DFT results

1. In2Ga3PAs4 (Imm2), (010) surface, 10.2 Å film: hybrid DFT (HSE06) γ_surf 0.64 J/m^2
2. (010) Cu2ZnSiSSe3 surface (Cm), 3.8 Å thick film: PET-OMat-S (machine-learned potential) γ_surf 0.36 J/m^2
3. (11-20) La2AuZnSi2 surface (P-6m2), 10.6 Å thick film: hybrid DFT (HSE06) (remark: doubtful: it includes the strain energy of another functional's geometry) γ_surf 1.27 J/m^2
4. (100) La4Sn2O surface (I4/mmm), 7.2 Å thick film: hybrid DFT (HSE06) (remark: doubtful: it includes the strain energy of another functional's geometry) γ_surf 0.91 J/m^2
5. KCuO2 (Cmcm), (100) surface, 8.9 Å film: DFT-PBEsol γ_surf 0.25 J/m^2
6. V4MoIr5 (P4/mmm), (110) surface, 3.9 Å film: DFT (LDA) (remark: doubtful: it includes the strain energy of another functional's geometry) γ_surf 3.71 J/m^2
7. (001) AuInTe2 surface (I-42m), 6.9 Å thick film: optPBE-vdW (remark: doubtful: it includes the strain energy of another functional's geometry) γ_surf 0.16 J/m^2
8. Y2FeGa6 (Fm-3m), (111) surface, 14.8 Å film: PET-OMat-S (machine-learned potential) γ_surf 0.98 J/m^2
9. (110) thortveitite-type scandium digermanate surface, 15.4 Å thick film: SevenNet-l3i5 (machine-learned potential) γ_surf 0.81 J/m^2
10. (10-11) HfNi6Ge6 surface (P6/mmm), 7.6 Å thick film: DFT (r2SCAN) γ_surf 1.30 J/m^2
11. TiNbC (R3m), (11-20) surface, 7.7 Å film: WC (remark: doubtful: it includes the strain energy of another functional's geometry) γ_surf 3.23 J/m^2
12. (100) Au2Ag2SnBi surface (I4mm), 6.2 Å thick film: DFT-PBEsol γ_surf 0.80 J/m^2
13. (11-20) BaRhZn2 surface (R3m), 4.4 Å thick film: PET-OMat-S (machine-learned potential) γ_surf 0.59 J/m^2
14. (0001) CmCl3 surface (P63/m), 6.2 Å thick film: DFT (r2SCAN) γ_surf 0.46 J/m^2
15. (10-10) YbPdPb surface (P-62m), 6.8 Å thick film: DFT-PBEsol γ_surf 1.06 J/m^2
16. (010) strontium zincate surface (Pna21), 10.8 Å thick film: hybrid DFT (HSE06) (remark: doubtful: it includes the strain energy of another functional's geometry) γ_surf 0.69 J/m^2
17. (100) epsilon1-tricopper germanide surface (Pmmn), 8.3 Å thick film: WC (remark: doubtful: it includes the strain energy of another functional's geometry) γ_surf 1.13 J/m^2
18. VMo (Fd-3m), (110) surface, 17.2 Å film: HSE12s (remark: doubtful: it includes the strain energy of another functional's geometry) γ_surf 3.12 J/m^2
19. SrCuNiF6 (C2), (100) surface, 5.4 Å film: hybrid DFT (HSE06) γ_surf 0.39 J/m^2
20. Y2IrNi (P21/m), (100) surface, 15.6 Å film: PET-OMat-S (machine-learned potential) γ_surf 0.81 J/m^2
21. (110) Ni5Ga4Al surface (P4/mmm), 8.2 Å thick film: HSE12s (remark: doubtful: it includes the strain energy of another functional's geometry) γ_surf 1.42 J/m^2
22. Y3MnAl3Si2 (P-62m), (10-10) surface, 5.9 Å film: DFT (r2SCAN) (remark: not the ground state; doubtful: it includes the strain energy of another functional's geometry) γ_surf 1.41 J/m^2
23. (110) La2PAs surface (P4/mmm), 12.1 Å thick film: DFT-PBEsol γ_surf 0.66 J/m^2
24. Mg2AgGaS4 (I-42m), (100) surface, 14.2 Å film: DFT (r2SCAN) γ_surf 0.93 J/m^2